Calculated properties

## atomic Cl adsorbed on Ni-terminated δ-Ni2Si(100) (axes b < a < c) precovered with 5.7 SiCl per nm², 1.05 nm² cell
rev-vdW-DF2 results
remark: the layer rearranges into a higher form than its reference, and a lower one may exist
shortest bond from adsorbate Cl to surface Ni: 2.27 Å
shortest bond from adsorbate Cl to surface Si: 2.30 Å